Relaxed structures from a DFT study of acetylacetone (enol) adsorbed on a free monolayer of MoSe2

They can include metastable forms and reference structures, such as a clean host or a free molecule. Learned potentials proposed many of the starting structures, and made any amorphous part.

A slab (C5H8Mo16O2Se32), relaxed in r2SCAN+rVV10 with the first atom held:
63
Lattice="13.2216 0 0 -6.6108 11.4502 0 0 0 24" pbc="T T F"
Se 1.653 0.954 5
Se 4.956 0.956 5.008
Se 8.258 0.957 5.007
Se 11.563 0.956 5
Se -0.004 3.82 4.996
Se 3.303 3.819 5.003
Se 6.607 3.818 5.005
Se 9.911 3.82 5.001
Se -1.656 6.684 5.004
Se 1.648 6.684 5.004
Se 4.954 6.683 5.006
Se 8.26 6.683 5.005
Se -3.307 9.544 5.007
Se -0.004 9.545 5.009
Se 3.299 9.544 5.006
Se 6.607 9.544 5.004
Mo -0.003 1.911 6.652
Mo 3.301 1.911 6.66
Mo 6.607 1.912 6.664
Mo 9.912 1.913 6.659
Mo -1.656 4.774 6.656
Mo 1.648 4.774 6.656
Mo 4.955 4.774 6.661
Mo 8.26 4.774 6.659
Mo -3.308 7.635 6.663
Mo -0.004 7.635 6.663
Mo 3.3 7.635 6.663
Mo 6.607 7.636 6.662
Mo -4.962 10.498 6.66
Mo -1.657 10.499 6.665
Mo 1.649 10.499 6.665
Mo 4.954 10.499 6.659
Se 1.644 0.958 8.314
Se 4.952 0.959 8.321
Se 8.262 0.959 8.32
Se 11.57 0.96 8.312
Se -0.004 3.817 8.306
Se 3.298 3.823 8.314
Se 6.608 3.821 8.319
Se 9.915 3.824 8.313
Se -1.655 6.676 8.32
Se 1.647 6.678 8.319
Se 4.954 6.682 8.318
Se 8.26 6.681 8.318
Se -3.31 9.544 8.32
Se -0.004 9.543 8.321
Se 3.303 9.545 8.319
Se 6.607 9.546 8.317
H 3.029 2.46 10.973
H 9.791 2.556 11.052
O -1.396 4.084 11.449
H 10.638 1.038 11.475
O 1.077 4.105 11.55
H 0.086 4.38 11.477
C -0.149 2.112 11.634
C -1.379 2.835 11.57
C 1.046 2.795 11.645
H -0.151 1.035 11.719
C 10.54 2.1 11.7
H 2.29 1.061 11.792
C 2.373 2.146 11.788
H 10.188 2.204 12.73
H 2.841 2.479 12.718

A slab (C5H8Mo16O2Se32), relaxed in r2SCAN+rVV10 with the first atom held:
63
Lattice="13.2216 0 0 -6.6108 11.4502 0 0 0 24" pbc="T T F"
Se 1.653 0.954 5
Se 4.959 0.953 5.005
Se 8.263 0.954 5.007
Se 11.566 0.954 5.002
Se -0.001 3.817 4.995
Se 3.308 3.815 4.998
Se 6.613 3.815 5.005
Se 9.915 3.816 5.003
Se -1.653 6.68 5.001
Se 1.652 6.682 4.999
Se 4.959 6.68 5.002
Se 8.264 6.678 5.004
Se -3.304 9.542 5.003
Se 0 9.543 5.006
Se 3.305 9.544 5.005
Se 6.61 9.542 5.003
Mo -0.001 1.91 6.654
Mo 3.305 1.909 6.658
Mo 6.611 1.909 6.663
Mo 9.917 1.909 6.661
Mo -1.652 4.77 6.656
Mo 1.653 4.77 6.65
Mo 4.959 4.771 6.657
Mo 8.266 4.77 6.662
Mo -3.305 7.633 6.659
Mo -0.001 7.633 6.659
Mo 3.306 7.634 6.657
Mo 6.611 7.634 6.66
Mo -4.958 10.496 6.658
Mo -1.653 10.496 6.662
Mo 1.653 10.496 6.663
Mo 4.958 10.498 6.661
Se 1.648 0.955 8.312
Se 4.955 0.955 8.318
Se 8.265 0.955 8.319
Se 11.572 0.958 8.317
Se 0.003 3.818 8.306
Se 3.303 3.82 8.31
Se 6.611 3.818 8.317
Se 9.921 3.818 8.319
Se -1.654 6.675 8.314
Se 1.654 6.674 8.31
Se 4.957 6.679 8.315
Se 8.264 6.68 8.317
Se -3.307 9.541 8.317
Se -0.001 9.539 8.319
Se 3.306 9.541 8.317
Se 6.611 9.543 8.316
H 2.812 1.838 10.923
H -0.437 7.387 11.013
O 0.418 2.707 11.548
H -0.313 3.432 11.491
O -0.792 4.863 11.479
H 1.274 7.404 11.53
C 1.542 3.383 11.629
C 1.542 4.76 11.623
C 0.303 5.469 11.581
C 2.766 2.552 11.75
H 2.477 5.296 11.695
C 0.293 6.965 11.705
H 3.666 3.162 11.754
H 2.716 1.967 12.671
H -0.033 7.225 12.716

A slab (C5H8Mo16O2Se32), relaxed in r2SCAN+rVV10 with the first atom held:
63
Lattice="13.2216 0 0 -6.6108 11.4502 0 0 0 24" pbc="T T F"
Se 1.653 0.954 5
Se 4.952 0.955 5.007
Se 8.255 0.954 5.005
Se 11.561 0.954 4.999
Se -0.006 3.817 4.993
Se 3.301 3.817 5.002
Se 6.603 3.816 5.005
Se 9.906 3.815 4.997
Se -1.66 6.681 4.997
Se 1.646 6.683 5
Se 4.951 6.68 5.005
Se 8.255 6.679 5.002
Se -3.311 9.544 5.002
Se -0.007 9.544 5.005
Se 3.298 9.543 5.005
Se 6.604 9.543 5.003
Mo -1.661 4.769 6.65
Mo -0.006 1.909 6.652
Mo 3.299 1.91 6.661
Mo 6.604 1.909 6.663
Mo 9.91 1.91 6.657
Mo 1.645 4.772 6.653
Mo 4.951 4.772 6.661
Mo 8.258 4.77 6.659
Mo -3.313 7.634 6.656
Mo -0.008 7.633 6.657
Mo 3.298 7.635 6.66
Mo 6.604 7.634 6.66
Mo -4.964 10.496 6.659
Mo -1.66 10.496 6.662
Mo 1.646 10.497 6.662
Mo 4.952 10.498 6.66
Se 1.641 0.956 8.312
Se 4.95 0.955 8.32
Se 8.26 0.957 8.317
Se 11.565 0.96 8.315
Se -0.009 3.818 8.302
Se 3.294 3.821 8.316
Se 6.606 3.819 8.318
Se 9.914 3.818 8.316
Se -1.663 6.673 8.307
Se 1.643 6.676 8.315
Se 4.951 6.681 8.317
Se 8.259 6.679 8.315
Se -3.313 9.54 8.316
Se -0.007 9.539 8.317
Se 3.3 9.543 8.317
Se 6.604 9.543 8.316
H 2.39 2.035 11.035
H 0.009 7.348 11.073
H -0.931 3.246 11.349
O -1.545 4.649 11.335
O -0.145 2.598 11.46
C -0.532 5.34 11.593
H -1.692 7.135 11.568
C 0.891 3.376 11.701
C 0.756 4.742 11.758
C -0.666 6.826 11.757
C 2.172 2.655 11.909
H 1.62 5.357 11.964
H 2.996 3.343 12.08
H 2.075 1.978 12.761
H -0.376 7.114 12.771

A slab (C5H8Mo16O2Se32), relaxed in r2SCAN+rVV10 with the first atom held:
63
Lattice="13.2216 0 0 -6.6108 11.4502 0 0 0 24" pbc="T T F"
Se 1.653 0.954 5
Se 4.959 0.955 4.999
Se 8.263 0.953 5.002
Se 11.568 0.953 5.003
Se 0 3.815 5.001
Se 3.306 3.817 5.002
Se 6.61 3.816 5.003
Se 9.914 3.814 5.002
Se -1.654 6.677 4.997
Se 1.654 6.678 5
Se 4.958 6.678 5.003
Se 8.261 6.677 5.001
Se -3.307 9.541 4.997
Se 0 9.541 4.996
Se 3.305 9.541 5.002
Se 6.608 9.54 5.002
Mo 0 1.907 6.658
Mo 3.306 1.907 6.657
Mo 6.611 1.907 6.659
Mo 9.914 1.906 6.659
Mo -1.654 4.769 6.655
Mo 1.652 4.77 6.657
Mo 4.958 4.77 6.66
Mo 8.263 4.77 6.659
Mo -3.306 7.632 6.653
Mo -0.001 7.633 6.653
Mo 3.306 7.634 6.659
Mo 6.61 7.633 6.659
Mo -4.959 10.495 6.655
Mo -1.653 10.496 6.653
Mo 1.651 10.495 6.656
Mo 4.956 10.495 6.66
Se 1.653 0.952 8.313
Se 4.959 0.952 8.313
Se 8.261 0.95 8.317
Se 11.568 0.953 8.315
Se -0.001 3.817 8.314
Se 3.305 3.815 8.315
Se 6.61 3.815 8.316
Se 9.916 3.816 8.315
Se -1.655 6.679 8.308
Se 1.652 6.681 8.312
Se 4.957 6.679 8.316
Se 8.265 6.679 8.315
Se -3.305 9.539 8.307
Se -0.004 9.54 8.307
Se 3.302 9.541 8.317
Se 6.611 9.542 8.315
H 3.543 0.264 11.039
H 0.198 6.139 10.982
H 0.299 9.643 11.503
H -3.94 10.211 11.459
O -0.716 10.758 11.468
C -0.564 8.001 11.649
C -1.766 8.673 11.628
O 0.575 8.651 11.573
C -1.78 10.1 11.572
H -2.691 8.118 11.696
C -3.081 10.839 11.69
H -1.404 6.036 11.752
C -0.434 6.528 11.783
H 0.064 6.292 12.726
H -3.18 11.199 12.718
